Calculations on a gallium atom occupying an aluminum lattice site adjacent to a nitrogen self-interstitial in wurtzite aluminum nitride (C1 geometry, q = +3) with RPBE at r2SCAN's lattice (remark: the structure may be metastable in r2SCAN) yield a d(N–N) at the defect of 1.143 Å.